Simulation summary

TiN (100), bare, reaction RuCp2 → C10H9Ru* + H* (by C-H scission, on the surface's metal atoms; RuCp2 = bis(cyclopentadienyl)ruthenium) at a full inhibitor layer of 3-hexyne (bound by hexyne → C6H9* + ½ H2; 2.8 per nm²), less one molecule per cell,, 1.78 nm² cell / r2SCAN+rVV10 / Bader charge of the reacting Ti atom at the transition state 1.84 e / Bader charge of the reacting C atom at the transition state -0.33 e / Bader charge of the reacting H atom at the transition state -0.21 e